Simulation summary

According to AK13, ordered Ga0.75Al0.25P0.5As0.5 in Pmm2, orthorhombic (at 1 GPa) has a mean electronic relative permittivity of 8.462 and a long-wavelength refractive index (mean over directions) of 2.909.
According to DFT-PBEsol, BrClF8Li2 in P-4, tetragonal has a mean electronic relative permittivity of 2.232, a long-wavelength refractive index (mean over directions) of 1.494 and a birefringence (extraordinary less ordinary index) of -0.275.
According to DFT-PBEsol, AgInTe2 in I-42m, tetragonal (remark: doubtful) has a mean electronic relative permittivity of 9.716 and a long-wavelength refractive index (mean over directions) of 3.117. When AgInTe2 (I-42d) is measured, the electronic permittivity is 6.48 (300 K, E perpendicular to [111]). When AgInTe2 (chalcopyrite, I-42d) is measured, the refractive index is 3.4.
At the DFT-PBEsol level, Al5AsNP3 in Imm2, orthorhombic (remark: doubtful) shows a mean electronic relative permittivity of 8.907, a mean lattice thermal conductivity at 300 K of 18.83 W/(m K), a mean lattice thermal conductivity at 300 K with a single isotope of each element of 18.83 W/(m K) and a long-wavelength refractive index (mean over directions) of 2.984.
At the r2SCAN+D3(BJ) level, HO3ScSr2 in I4mm, tetragonal (on the lattice of Sr2AlO3H) shows a mean electronic relative permittivity of 3.918, a long-wavelength refractive index (mean over directions) of 1.979 and a birefringence (extraordinary less ordinary index) of -0.032.
At the GAM level, LiSrP in P4/nmm (remark: doubtful) shows a mean electronic relative permittivity of 8.121 and a long-wavelength refractive index (mean over directions) of 2.850.
At the DFT-PBEsol level, C4Si3Ti in P-4m2, tetragonal (remark: doubtful) shows a mean electronic relative permittivity of 9.882, a mean lattice thermal conductivity at 300 K of 115.1 W/(m K), a lattice thermal conductivity across the c axis at 300 K of 145.4 W/(m K), a lattice thermal conductivity along the c axis at 300 K of 54.39 W/(m K), a mean lattice thermal conductivity at 300 K with a single isotope of each element of 128.1 W/(m K) and a long-wavelength refractive index (mean over directions) of 3.144.
According to DFT-PBEsol, BaCa2O4Zn in Cmmm, orthorhombic has a mean electronic relative permittivity of 4.544 and a long-wavelength refractive index (mean over directions) of 2.132.
According to DFT-r2SCAN, CNAS (Al3Ca3NbO14Si2) has a mean electronic relative permittivity of 3.157, a long-wavelength refractive index (mean over directions) of 1.777 and a birefringence (extraordinary less ordinary index) of 0.052.
According to DFT-PBEsol, GaIn2N6Sc3 in P3m1, trigonal (+3.38% shear strain between [1-100] and [0001]) (remark: doubtful) has a mean electronic relative permittivity of 6.899 and a long-wavelength refractive index (mean over directions) of 2.627.
According to AK13, ordered Cs0.5K0.5SbS0.5TeSe0.5 in P1, triclinic has a mean electronic relative permittivity of 4.722 and a long-wavelength refractive index (mean over directions) of 2.173.
According to DFT-PBEsol, AlF6La in Fm-3m, cubic has a mean electronic relative permittivity of 1.988, a long-wavelength refractive index (mean over directions) of 1.410 and a birefringence (extraordinary less ordinary index) of 0.000.
According to SOGGA, ordered Cs1.5Rb0.5PdH4 in P-4, tetragonal has a mean electronic relative permittivity of 2.950, a long-wavelength refractive index (mean over directions) of 1.718 and a birefringence (extraordinary less ordinary index) of 0.019.
According to r2SCAN+D3(BJ)-ATM, Ba2La2O2S3 in C2/m, monoclinic has a mean electronic relative permittivity of 4.582 and a long-wavelength refractive index (mean over directions) of 2.140.
At the DFT-PBEsol level, rock-salt MgSe in Fm-3m, cubic (-1.5% uniaxial strain along [111]) shows a mean electronic relative permittivity of 6.631, a long-wavelength refractive index (mean over directions) of 2.575 and a birefringence (extraordinary less ordinary index) of -0.004. When unstrained MgSe (rock salt, Fm-3m) is measured, the refractive index is 2.44 (at 589 nm). When unstrained MgSe (rock-salt, Fm-3m) is measured, the electronic permittivity is 5.95.
According to DFT-r2SCAN, BrCl2Cs3 in Cmcm, orthorhombic has a mean electronic relative permittivity of 2.381 and a long-wavelength refractive index (mean over directions) of 1.543.
At the r2SCAN+D4 level, ordered Ba0.5Sr0.5Al0.5Ga1.5O4 in P3, trigonal shows a mean electronic relative permittivity of 3.171, a long-wavelength refractive index (mean over directions) of 1.781 and a birefringence (extraordinary less ordinary index) of -0.052.
According to DFT-r2SCAN, Cd4SnSiO8 in I-4 (on the lattice of Zn4SnSiO8) (remark: doubtful) has a mean electronic relative permittivity of 4.022 and a long-wavelength refractive index (mean over directions) of 2.006.
At the AM05 level, Ag2AsO8PSr2 in Amm2, orthorhombic shows a mean electronic relative permittivity of 3.553 and a long-wavelength refractive index (mean over directions) of 1.885.
According to HLE16, Ag3Rb3Sb2 in R-3m, rhombohedral has a mean electronic relative permittivity of 5.413 and a long-wavelength refractive index (mean over directions) of 2.327.
At the r2SCAN+D3(BJ) level, ordered Na1.5Li0.5BeS2 in Cm, monoclinic shows a mean electronic relative permittivity of 3.829 and a long-wavelength refractive index (mean over directions) of 1.957.
According to r2SCAN+D3(BJ), B2BaHfO6 in R-3c, rhombohedral has a mean electronic relative permittivity of 3.198, a long-wavelength refractive index (mean over directions) of 1.788 and a birefringence (extraordinary less ordinary index) of -0.130.
At the DFT-r2SCAN level, AgAlCuS4Sc in I-4, tetragonal shows a mean electronic relative permittivity of 6.362 and a long-wavelength refractive index (mean over directions) of 2.522.
According to EV93, MgPbS3Sn in P3m1, trigonal (remark: doubtful) has a mean electronic relative permittivity of 10.44 and a long-wavelength refractive index (mean over directions) of 3.230.
At the DFT-PBEsol level, HfPbPd in F-43m, cubic (remark: doubtful) shows a mean electronic relative permittivity of 21.92, a mean lattice thermal conductivity at 300 K of 9.830 W/(m K), a mean lattice thermal conductivity at 300 K with a single isotope of each element of 9.893 W/(m K) and a long-wavelength refractive index (mean over directions) of 4.681.
According to DFT-PBEsol, RbBeP in P-6m2 (remark: doubtful) has a mean electronic relative permittivity of 6.673, a mean lattice thermal conductivity at 300 K of 13.14 W/(m K), a lattice thermal conductivity across the c axis at 300 K of 17.21 W/(m K), a lattice thermal conductivity along the c axis at 300 K of 4.994 W/(m K), a mean lattice thermal conductivity at 300 K with a single isotope of each element of 13.18 W/(m K) and a long-wavelength refractive index (mean over directions) of 2.583.
At the DFT-r2SCAN level, CuNbO3 in C2/m, monoclinic (+2.4% biaxial strain in the (001) plane) (remark: doubtful) shows a mean electronic relative permittivity of 5.742 and a long-wavelength refractive index (mean over directions) of 2.396.
At the AK13 level, O4PbZr in I-4m2, tetragonal shows a mean electronic relative permittivity of 4.857 and a long-wavelength refractive index (mean over directions) of 2.204.
At the DFT (LDA) level, N3WY in R3c, rhombohedral (at 10 GPa) shows a mean electronic relative permittivity of 13.46 and a long-wavelength refractive index (mean over directions) of 3.668.
At the DFT-PBEsol level, ordered Mg0.5Zn0.5Hf0.5Ti0.5N2 in P2/m, monoclinic (-1.2% biaxial strain in the (001) plane) (remark: doubtful) shows a mean electronic relative permittivity of 10.88 and a long-wavelength refractive index (mean over directions) of 3.299.
According to DFT-r2SCAN, Ag2BeSe4Ti in I-42m, tetragonal (on the lattice of BeAg2TiS4) (remark: doubtful) has a mean electronic relative permittivity of 9.259 and a long-wavelength refractive index (mean over directions) of 3.043.
According to r2SCAN+D3(BJ)-ATM, Ca2Mg2AsS2Cl in Imm2 has a mean electronic relative permittivity of 5.326 and a long-wavelength refractive index (mean over directions) of 2.308.